Ba$_{2}$TaO$_{4}$ (I4/mmm), -1.6% uniaxial strain along [001] | r²SCAN+rVV10 | density of electronic states g(E) within roughly 0.2 eV on either side of the Fermi level: 0.280 states/eV per atom | strain energy: 2.347 meV/atom | uniaxial stress σ (positive in tension): -3.246 GPa